V5B2Si in I4/mcm by DFT (PBEsol) -> density of states N(E) averaged over approximately EF ± 0.4 eV 0.469 states/eV per atom
Ca2MgPdCd in Imm2, on the lattice of Ca2MgPdZn by DFT (PBE) -> density of states N(E) averaged over approximately EF ± 0.2 eV 0.585 states/eV per atom